## bare TiN(100) surface, tricarbonyl(2,3-dimethylbutadiene)ruthenium adsorbed on a full inhibitor layer of bis(dimethylamino)dimethylsilane (bound by SiMe2(NMe2)2 → SiC4H12N* + C2H6N*; 1.1 per nm²), less one molecule per cell,, slab cell with a surface area of 1.78 nm²
rev-vdW-DF2//r2SCAN+rVV10 results
remark: not checked against measurements
molecular adsorption energy (negative if bound): -1.19 eV

## amorphous Ta2O5 with 4.7 OH per 100 Å² of surface, tricarbonyl(trimethylenemethane)ruthenium adsorbed on a full inhibitor layer of (dimethylamino)trimethylsilane (bound by SiMe3(NMe2) + H* → SiC3H9* + C2H7N; 3.9 per nm²), less one molecule per cell,, slab cell with a surface area of 1.27 nm²
rev-vdW-DF2//r2SCAN+rVV10 results
remark: not checked against measurements; one patch of a glass that a learned potential made; the slab has a lower form
molecular adsorption energy (negative if bound): -0.47 eV

## amorphous Si3N4 with 4.3×10¹⁴ cm⁻² NH2 and 4.3×10¹⁴ cm⁻² NH, tetrakis(dimethylamido)hafnium adsorbed on a full inhibitor layer of 2,2,6,6-tetramethyl-3,5-heptanedione (enol) (bound by Hthd + NH2* → C11H19O2* + NH3; 1.7 per nm²), slab cell with a surface area of 1.16 nm²
rev-vdW-DF2//r2SCAN+rVV10 results
remark: not checked against measurements; one patch of a glass that a learned potential made; the slab has a lower form
molecular adsorption energy (negative if bound): -0.59 eV

## amorphous Al2O3 with 7.2 OH per 100 Å² of surface, Mo(CO)6 adsorbed on a full inhibitor layer of butanoic acid (bound by nPrCOOH + OH* → C4H7O2* + H2O; 4.5 per nm²), less one molecule per cell,, slab cell with a surface area of 1.11 nm²
HSE06-D3(BJ)//r2SCAN+rVV10 results
remark: not checked against measurements; one patch of a glass that a learned potential made; the reference layer relaxed to a lower form; the slab has a lower form
molecular adsorption energy (negative if bound): -0.88 eV

## pristine Mo(110), bis(cyclopentadienyl)dihydridomolybdenum adsorbed on a full inhibitor layer of (dimethylamino)trimethylsilane (bound by SiMe3(NMe2) → SiC5H14N* + ½ H2; 2.0 per nm²), slab cell with a surface area of 1.54 nm²
r2SCAN+rVV10 results
remark: not checked against measurements; it binds more strongly between the inhibitors
molecular adsorption energy (negative if bound): -0.65 eV

## amorphous SiO2 with 4.1 OH per 100 Å² of surface, tricarbonyl(2,3-dimethylbutadiene)ruthenium adsorbed on a full inhibitor layer of bis(dimethylamino)dimethylsilane (bound by SiMe2(NMe2)2 + H* → SiC4H12N* + C2H7N; 2.1 per nm²), slab cell with a surface area of 1.45 nm²
rev-vdW-DF2//r2SCAN+rVV10 results
remark: not checked against measurements; one patch of a glass that a learned potential made; the slab has a lower form
molecular adsorption energy (negative if bound): -0.68 eV

## clean C54-TiSi2(001), H2O adsorbed on a full inhibitor layer of (dimethylamino)trimethylsilane (bound by SiMe3(NMe2) → SiC3H9* + C2H6N*; 1.3 per nm²), slab cell with a surface area of 1.57 nm²
RPBE//r2SCAN+rVV10 results
remark: r2SCAN+rVV10 missed its lab check on layers' densities and losses; the slab has a lower form
molecular adsorption energy (negative if bound): -0.08 eV

## bare Cu(111), RuO4 adsorbed on a full inhibitor layer of butanethiol (bound by BuSH → C4H9S* + ½ H2; 6.1 per nm²), less one molecule per cell,, 1.48 nm² cell
optB88-vdW//r2SCAN+rVV10 results
remark: not checked against measurements; its electronic state is in doubt
molecular adsorption energy (negative if bound): -2.56 eV

## amorphous HfO2 with 6.7 OH per 100 Å² of surface, (diethylamino)trimethylsilane adsorbed, slab cell with a surface area of 1.19 nm²
r2SCAN+rVV10 results
remark: not checked against measurements; one patch of a glass that a learned potential made
molecular adsorption energy (negative if bound): -1.11 eV

## pristine W(110), HfCl4 adsorbed on a full inhibitor layer of 1-hexene (bound by BuCHCH2 → C6H11* + ½ H2; 3.4 per nm²), slab cell with a surface area of 1.48 nm²
r2SCAN+rVV10 results
remark: not checked against measurements
molecular adsorption energy (negative if bound): -0.52 eV

## bare Ru(0001), RuO4 adsorbed on a full inhibitor layer of C6H6 (bound by C6H6 → C6H6*; 2.5 per nm²), less one molecule per cell,, 1.57 nm² cell
rev-vdW-DF2//r2SCAN+rVV10 results
remark: not checked against measurements
molecular adsorption energy (negative if bound): -4.22 eV

## amorphous TiO2 with 4.1 OH per nm², trimethoxy(propyl)silane adsorbed, 1.46 nm² cell
ωB97M-V//r2SCAN+rVV10 results
remark: not checked against measurements; one patch of a glass that a learned potential made
molecular adsorption energy (negative if bound): -1.43 eV

## bare Co(0001), HfCl4 adsorbed on a full inhibitor layer of acetylacetone (enol) (bound by Hacac → C5H7O2* + ½ H2; 2.7 per nm²), less one molecule per cell,, 1.47 nm² cell
rev-vdW-DF2//r2SCAN+rVV10 results
remark: not checked against measurements
molecular adsorption energy (negative if bound): -1.97 eV

## Cu2O(100) with 5.6 bridging OH per nm² (a model of copper's native oxide), HfCl4 adsorbed on a full inhibitor layer of butylphosphonic acid (bound by BuPO3H2 + OH* → PC4H10O3* + H2O; 5.6 per nm²), less one molecule per cell,, 1.43 nm² cell
r2SCAN+rVV10 results
remark: not checked against measurements; the adsorbed precursor has a lower state, perhaps behind a barrier; the reference layer relaxed to a lower form
molecular adsorption energy (negative if bound): -0.50 eV